compound, system, functional, remark, result
"m-HfO2 (111) slab in vacuum (P21/c, 6 cation layers)", "bare, doped with 2 Gd for Hf and 1 O vacancy per 49 Å² cell, dopants in the middle layers", LDA on r2SCAN+rVV10 geometries, not checked against measurements, "E_sol vs. Gd2O3 (bixbyite, consumed) and HfO2 (monoclinic, released) 0.697 eV per Gd; magnitude of the change in the vacuum-level step ΔE_vac due to doping 0.23 eV"
"m-Hf0.5Zr0.5O2 (-111) slab in vacuum (P21/c, 6 cation layers)", "Hf and Zr in alternate planes, with 2 H2O taken up on each face, doped with 2 Gd for Hf and 1 O vacancy per 44 Å² cell, dopants in the middle layers", PBEsol on r2SCAN+rVV10 geometries, not checked against measurements, "E_sol vs. Gd2O3 (bixbyite, consumed) and HfO2 (monoclinic, released) 0.667 eV per Gd"